{"compound": "4H-SiC(112̄0) with an overlayer of SiO₂", "system": "Si atom (bonded to 2 O at 1.62 to 1.63 Å and 2 C at 1.79 to 1.89 Å; 2.4 Å from the defect's centre; 0.1 Å into the amorphous SiO2 from the interface) at N on C's site with added H (charge 0; 2.1 Å into the 4H-SiC from the interface) in a stack", "method": "HSE06 ΔSCF", "remark": "atoms' shifts narrowly missed their lab check; one small model of the interface; the frozen core made Si's shifts 12% too large in test molecules", "Si 2p core-level shift (CLS) referenced to the same atom in the defect-free cell [eV]": 0.41}